r2SCAN+rVV10 gives a wurtzite ZnO (10-10) slab model (space group P63mc, 6 cation layers, no substrate) (2×1 lateral cell (34 Å²), no adsorbates, 1 substitutional Ca at Zn sites, dopants in the subsurface cation layer) (remark: this method missed its lab check) a segregation energy of calcium relative to the middle of the film, negative if favourable of 0.010 eV per Ca.

PBEsol on r2SCAN+rVV10 geometries predicts that a free-standing (001) slab of polar orthorhombic (Pca21) HfO₂ with 6 cation layers (P ∥ c, 1×2 supercell of area 52 Å², 2 OH⁻/H⁺ adsorbate pairs on the +/− polar faces, 1 Ca on Hf sites plus 1 V_O, dopants in the first cation layer at the − face) (remark: the same calculation in r2SCAN+rVV10 missed its lab check; includes a lasting rearrangement of the host with the dopants in the middle; includes a rearrangement of a face with the dopants in the middle) has a segregation energy of calcium relative to the middle of the film, negative if favourable of -0.849 eV per Ca.